r2SCAN predicts that tetragonal BaRh$_2$GeP (101) (I4mm) (top layer half a layer of Ba, then Rh) has an E$_{vac}$ − E$_F$ of 2.8 eV.
r2SCAN+rVV10 predicts that triclinic C$_8$H$_{18}$Cu$_3$N$_{12}$O$_6$S$_2$ (10$\bar{1}$) (P$\bar{1}$) (top layer N, then CuHO) has an energy of filled surface states above the top of the valence band of 0.13 eV and a mean in-plane tensile surface stress of -0.1 N/m.
r2SCAN+rVV10 with HSE06 band edges gives a Cl dopant on a S site in monoclinic Rb$_2$GeS$_3$ (C2/m) (4i position, fractional coordinates 0.39, 0, 0.59) a photoluminescence linewidth at 300 K for recombination of a valence-band hole with the defect in charge state 0 of 0.63 eV.
r2SCAN gives the (11-20) surface of MgHfO3 (R3c) (ending in half a plane of O over O, half a plane of O and Mg2Hf2, from the bulk band edges) an ionization potential (IP) of 7.5 eV.
r2SCAN+rVV10 with HSE06 band edges gives a Be-site vacancy in tetragonal Ag$_2$BeSnSe$_4$ (I$\bar{4}$) (remark: further charges may be stable) an unpaired electron count at charge 0 of 0.00, an unpaired electron count at charge -1 of 1 and an unpaired electron count at charge -2 of 0.00.
r2SCAN predicts that orthorhombic InGa$_2$N$_3$ (110) (Cmc2$_1$) (top layer InGaN, then N) has an outward displacement of the outermost In atoms relative to the slab centre of -0.09 Å, an outward displacement of the outermost Ga atoms relative to the slab centre of -0.27 Å and an outward displacement of the outermost N atoms relative to the slab centre of 0.00 Å.
r2SCAN gives hexagonal tungsten carbide (0001) (P$\bar{6}$m2) (top layer half a layer of C, then W) an outward displacement of the outermost C atoms relative to the slab centre of -0.29 Å.
r2SCAN predicts that orthorhombic ZnGaON (100) (Pca2$_1$) (top layer ZnGaON, then ZnGaON, from the bulk band edges) has an electron affinity χ of 4.4 eV.
r2SCAN with HSE06 band edges predicts that Nb on U's site in PbUO2(SeO3)2 (Pmc21) (remark: further charges may be stable) has an acceptor ionization energy (0/-1) of 1.26 eV and a trap depth E$_c$ − E$_t$ (0/-1) of 2.28 eV.
HSE06 predicts that trigonal KNaSO$_4$ (01$\bar{1}$2) (P$\bar{3}$m1) (top layer 2 O, then O, from the bulk band edges) has an electron affinity χ of -0.8 eV.
HSE06 gives a La dopant on a Ba site in rhombohedral barium titanate (remark: further charges may be stable) a trap level E$_t$ − E$_v$ (+1/0) of 3.60 eV and a donor ionization energy (+1/0) of 0.60 eV.
r2SCAN with HSE06 band edges gives a S dopant on a Se site in trigonal TlPt$_2$Se$_3$ (P$\bar{3}$m1) (at the allowed chemical potentials that minimize its formation energy) a ΔE$_f$(q = 0) with the Fermi energy at the VBM of 0.08 eV.
r2SCAN with HSE06 band edges predicts that an As dopant on a S site in skutterudite Co$_2$Ge$_3$S$_3$ (R$\bar{3}$) (Wyckoff position 18f (0.05, 0.45, 0.1), at the chemical potential limit most favorable to the defect) has a ΔE$_f$(q = 0) with the Fermi energy at the VBM of 0.49 eV and a ΔE$_f$(q = -1) with the Fermi energy at the VBM of 0.50 eV.
r2SCAN+rVV10 gives the (010) surface of Ba2Ge2Te5 (Pna21) (ending in Te over Ge, Te, Ba, Ba and Te) a mean in-plane tensile surface stress of 0.0 N/m.
r2SCAN predicts that tetragonal BaSr$_2$GaO$_4$F (100) (I4/mcm) (top layer Sr, then 2 O, from the bulk band edges) has an ionization potential (IP) of 1.9 eV.
r2SCAN gives a neutral O-site vacancy in rhombohedral Rb$_2$BaCr$_2$O$_8$ (R$\bar{3}$m) (Wyckoff position 6c at (0, 0, 0.33), O-rich limit) an energy of formation of 3.9 eV.
r2SCAN predicts that rock-salt hafnium nitride (111) (top layer half a layer of Hf, then N) has a surface energy σ of 2.8 J m⁻².
DD-RSH-CAM predicts that the H interstitial in orthorhombic barium tetratitanate (BaTi$_4$O$_9$) (Pmmn) has a photoluminescence linewidth at 300 K for recombination of a valence-band hole with the defect in charge state 0 of 0.79 eV.
r2SCAN with HSE06 band edges gives a F dopant on a S site in rhombohedral ZnAlAsS (R3m) a trap level E$_t$ − E$_v$ (+1/-1) of 1.64 eV and a trap depth E$_c$ − E$_t$ (+1/-1) of 0.63 eV.
r2SCAN with HSE06 band edges gives a Si dopant on a N site in tetragonal aluminum nitride (AlN) (P4$_2$/mnm) (at the allowed chemical potentials that minimize its formation energy) (remark: further charges may be stable) a defect formation energy at mid-gap of 5.89 eV.
r2SCAN predicts that the (001) surface of NbRhIr2 (P4/mmm) (ending in NbRh over 2 Ir) has an E$_{vac}$ − E$_F$ of 4.7 eV.
HSE06 predicts that a Cl dopant on an O site in monoclinic strontium selenite (SrSeO$_3$) (P2$_1$/m) (at (0.83, 0.25, 0.89) on a 2e lattice site) has a trap level E$_t$ − E$_v$ (+1/0) of 3.02 eV, a donor ionization energy (+1/0) of 2.13 eV, an acceptor ionization energy (0/-1) of 3.16 eV and a trap depth E$_c$ − E$_t$ (0/-1) of 1.99 eV.
HSE06 predicts that the (10-11) surface of MgZnMnF6 (P-31c) (ending in F over F, Mn and Zn, from the bulk band edges) has an ionization potential (IP) of 7.6 eV.
r2SCAN+rVV10 with HSE06 band edges predicts that a S dopant on an O site in triclinic C$_{20}$H$_{14}$O$_2$ (P$\bar{1}$) has a trap level E$_t$ − E$_v$ (+1/0) of 0.40 eV and a donor ionization energy (+1/0) of 3.18 eV.
r2SCAN+rVV10 with HSE06 band edges gives Ge vacancy in ZrGeTe4 (Cmc21) a 0–0 transition energy for hole capture starting from charge state -1 of 0.49 eV, a Franck–Condon shift for hole capture at charge -1 of 0.34 eV, an average phonon energy ⟨ħω⟩ for hole trapping at a defect of charge -1 of 8 meV, a Huang–Rhys factor S (lower bound, hole capture, q = -1) of 44.3 and a classical barrier ΔE$_b$ for non-radiative hole capture in the -1 charge state of 0.02 eV.
r2SCAN gives the (101) surface of Nd2Ni2Al (Immm) (ending in Al over Nd) an E$_{vac}$ − E$_F$ of 3.5 eV.
r2SCAN predicts that orthorhombic IrSbS (100) (Pca2$_1$) (top layer SbS, then Ir) has an outward displacement of the outermost S atoms relative to the slab centre of -0.14 Å and an outward displacement of the outermost Sb atoms relative to the slab centre of 0.06 Å.
r2SCAN gives tetragonal Ba$_2$CoAuN (001) (P4/mmm) (top layer CoAu, then Ba$_2$N) an E$_{vac}$ − E$_F$ of 4.3 eV.
r2SCAN with HSE06 band edges predicts that a Cr dopant on a Zn site in stannite copper zinc germanium selenide (I$\bar{4}$2m) (at the allowed chemical potentials that minimize its formation energy) has a defect formation energy at mid-gap of 0.91 eV.
r2SCAN with HSE06 band edges gives a native O interstitial in cristobalite-like boron phosphate (at the allowed chemical potentials that minimize its formation energy) (remark: further charges may be stable) a ΔE$_f$(q = +1) with the Fermi energy at the VBM of 2.25 eV, a ΔE$_f$(q = 0) with the Fermi energy at the VBM of 3.93 eV, a ΔE$_f$(q = -1) with the Fermi energy at the VBM of 8.74 eV and a ΔE$_f$(q = -2) with the Fermi energy at the VBM of 14.88 eV.
r2SCAN with HSE06 band edges predicts that a N dopant on an O site in alpha-pentalithium aluminate (8c (0.01, 0.51, 0.75)) has a trap level E$_t$ − E$_v$ (+1/0) of 1.50 eV, a donor ionization energy (+1/0) of 5.12 eV, an acceptor ionization energy (0/-1) of 3.30 eV and a trap depth E$_c$ − E$_t$ (0/-1) of 3.33 eV.
r2SCAN+U predicts that the (010) surface of CrP3O9 (P21/c) (ending in O over PO) has a surface energy σ of 0.5 J m⁻².